DFT results

| crystal | space group | functional | result |
|---|---|---|---|
| CdNiGa4O8 | R3m | hybrid DFT (HSE06) | calculated lowest direct bandgap 2.52 eV |
| orthorhombic Eu2PdH4 | Pnma | DFT (r2SCAN) | electron effective mass along the a axis 0.67 m₀; electron mass parallel to the b-axis 1.1 m₀; electron effective mass along c 2.3 m₀ |
| Hf2Ti4Ga3N3 | C2/c | DFT (r2SCAN) | distance between the nearest titanium and nitrogen atoms 2.08 Å; distance between the nearest hafnium and nitrogen atoms 2.22 Å; distance between the nearest titanium and gallium atoms 2.75 Å |
| triclinic C12H22N4O10 | P-1 | r2SCAN+SOC | hole-band spin splitting 0.00 meV; α (VB spin splitting) 0.00 eV Å; CB spin splitting 0.00 meV; linear spin-splitting coefficient of the conduction band 0.00 eV Å |
| tetragonal CaPdAl3 | I4mm | DFT (r2SCAN) | mean Ca Bader volume 14.2 Å^3; mean Pd Bader volume 33.9 Å^3; mean Al Bader volume 16.7 Å^3 |
| Bi6O5F8 | P1 | r2SCAN shifted to the HSE06 gap | static refractive index n(0) 2.07; high-frequency dielectric constant 4.27; refractive index at 589 nm 2.12; birefringence Δn at long wavelengths 0.069; birefringence value (Δn) at λ = 589 nm 0.077; reciprocal dispersive power 27 |
| tetragonal Yb5Ag3 | I4/mcm | DFT (r2SCAN) | number of 5d electrons per ytterbium atom in filled states 1.6; Yb 5d-band center vs. E_F (occupied states) -1.97 eV; number of 4f electrons per ytterbium atom in filled states 13.8; Yb 4f-band center vs. E_F (occupied states) -0.32 eV; number of 4d electrons per silver atom in filled states 9.7; Ag 4d-band center vs. E_F (occupied states) -5.28 eV |
| tetragonal BaPd2In2Ga | P4/mmm | DFT (r2SCAN) | zz component of the Ba electric-field-gradient tensor in its principal axis system -2.68 ×10²¹ V/m²; quadrupole asymmetry parameter for barium 0.00; magnitude of C_Q(Ba) 15.3 MHz; highest Ba NQR frequency 7.63 MHz; zz component of the Pd electric-field-gradient tensor in its principal axis system -0.90 ×10²¹ V/m²; quadrupole asymmetry parameter for palladium 0.09 |